Simulation summary

1. S5 Sb1 Ta1 (#107): GGA-PBE mean density of states in a window of roughly ±0.2 eV centred on EF 0.448 states/eV per atom
2. Nb1 P1 (#62), +3.6% biaxial strain in the (100) plane: GGA-PBEsol mean density of states in a window of roughly ±0.2 eV centred on EF 0.430 states/eV per atom, strain-induced change in total energy 35.55 meV atom⁻¹, direction-averaged in-plane stress σip (positive for tension) 9.984 GPa
3. MgCuPCl (Pmm2), at 6 GPa: GGA-PBE mean density of states in a window of roughly ±0.2 eV centred on EF 0.211 states/eV per atom, mean magnitude of the group velocity on the Fermi surface 5.075 10⁵ m/s
4. Tl3Mg (P63/mmc), +3% uniaxial strain along [11-20], other dimensions held: GGA-PBE (remark: doubtful: the cell isn't fully relaxed) mean density of states in a window of roughly ±0.2 eV centred on EF 0.483 states/eV per atom, strain-induced change in total energy 3.035 meV atom⁻¹, uniaxial tensile stress (negative in compression) 0.969 GPa
5. R8 Ge: GGA-PBE mean density of states in a window of roughly ±0.2 eV centred on EF 0.141 states/eV per atom, E − E(P43212) 7.35 meV atom⁻¹
6. Br1 P1 W1 Zr1 (#25): r²SCAN mean density of states in a window of roughly ±0.2 eV centred on EF 0.300 states/eV per atom, mean magnitude of the group velocity on the Fermi surface 5.149 10⁵ m/s
7. LaAuAl3 (I4mm), at 1.5 GPa: DFT-LDA mean density of states in a window of roughly ±0.2 eV centred on EF 0.246 states/eV per atom
8. ordered Zr0.5Ti0.5WSi2 (#6): WC mean density of states in a window of roughly ±0.2 eV centred on EF 0.667 states/eV per atom
9. ordered Hf0.6Zr0.4N (#71), +2% biaxial strain in the (100) plane: GGA-PBE mean density of states in a window of roughly ±0.2 eV centred on EF 0.319 states/eV per atom, strain-induced change in total energy 14.01 meV atom⁻¹, direction-averaged in-plane stress σip (positive for tension) 9.482 GPa
10. Al5 Co1 Cu1 (#8), +1% biaxial strain in the (010) plane: GGA-PBEsol mean density of states in a window of roughly ±0.2 eV centred on EF 0.446 states/eV per atom, strain-induced change in total energy 0.903 meV atom⁻¹, direction-averaged in-plane stress σip (positive for tension) 1.362 GPa
11. Fe1 Mo1 Sn1 (#194): GGA-PBEsol mean density of states in a window of roughly ±0.2 eV centred on EF 0.839 states/eV per atom, largest local spin magnetic moment μ_spin 2.042 μB
12. Au1 Cu1 Ge2 Zn2 (#160), -3% uniaxial strain along [0001]: optB88-vdW mean density of states in a window of roughly ±0.2 eV centred on EF 0.299 states/eV per atom